DFT results

Cd5TeS4 (space group P3m1); r2SCAN+rVV10; electron density-of-states effective mass 0.14 m₀; conduction band effective density of states N_c at 300 K 1.3e+18 cm⁻³; spacing of the two lowest CBs 0.26 eV; hole effective mass 0.74 m₀; m_dh* 1.1 m₀; effective density of states in the valence band at 300 K 3e+19 cm⁻³
PdCu6Au12 (space group R-3); DFT (r2SCAN); cell volume per atom 15.6 A^3/atom
Cr2O5 (space group P2_12_12_1); r2SCAN+U; d_NN(Cr–O) 1.63 Å
Hf6ON (space group P-31c); DFT (r2SCAN); mean Hf Bader volume 19.4 Å^3; mean O Bader volume 10.1 Å^3; mean N Bader volume 11.2 Å^3
CaRh3Sn2 (space group P6mm); DFT (r2SCAN); mean Bader effective charge Q_B of Ca 1.41 e; mean Bader effective charge Q_B of Rh -0.77 e; mean Bader effective charge Q_B of Sn 0.46 e
Ba8Pt3Cu (space group R-3m); r2SCAN+rVV10; electric field gradient V_zz at Cu -0.76 ×10²¹ V/m²; (V_xx − V_yy)/V_zz at the Cu site 0.00; magnitude of the Cu quadrupole coupling constant 4.03 MHz; frequency of the uppermost Cu NQR line 2.01 MHz
Rb3Ca2H4F3 (space group Immm); DFT (r2SCAN); cell volume per atom 19.6 A^3/atom
ScIr2Al2 (space group P4/mbm); DFT (r2SCAN); Sc 3d partial density of states at the Fermi level per eV per Sc atom 0.82; Ir 5d partial density of states at the Fermi level per eV per Ir atom 0.32; Al 3p partial density of states at the Fermi level per eV per Al atom 0.22
Y3Fe7B2 (space group P63/mmc); DFT (r2SCAN); Y 4d electron count per atom (filled states) 2.3; occupied Y 4d band centre relative to E_F -2.12 eV; Fe 3d electron count per atom (filled states) 6.7; occupied Fe 3d band centre relative to E_F -2.50 eV; B 2p electron count per atom (filled states) 2.8; occupied B 2p band centre relative to E_F -3.73 eV
Mg2InSbO6 (space group R3); hybrid DFT (HSE06); theoretical minimum direct energy gap 4.18 eV; theoretical SOC-corrected band gap 4.07 eV; theoretical direct gap E_g,dir with spin-orbit coupling included 4.17 eV
La4Co3FeO12 (space group P-1); r2SCAN+U; ΔE_hull 0.0 meV/atom; mass per unit volume 7.06 g/cc
SiSe (space group Imma); r2SCAN+rVV10; theoretical minimum direct energy gap 0.20 eV
Y4C7 (space group P2_1/c); HSE06 + SOC; largest eigenvalue of the hole effective mass tensor 2.3 m₀; m_dh* 0.60 m₀; effective density of states in the valence band at 300 K 1.2e+19 cm⁻³
YSc3Zn4 (space group P4/mmm); DFT (r2SCAN); interband contribution to ε_2 at 0.5 eV 24; interband contribution to ε_2 at 0.75 eV 6.6; interband contribution to ε_2 at 1 eV 8.5; interband contribution to ε_2 at 1.25 eV 20; interband contribution to ε_2 at 1.5 eV 20; interband contribution to ε_2 at 2 eV 17
Sr3Al2ZrO9 (space group P-3m1); DFT (r2SCAN); position of the reflectivity dip 650 nm; reflectance at the local minimum of the reflection spectrum 2 %
Y3PdZn8 (space group R3m); DFT (r2SCAN); mean Y Bader volume 16.1 Å^3; mean Pd Bader volume 22.3 Å^3; mean Zn Bader volume 17.6 Å^3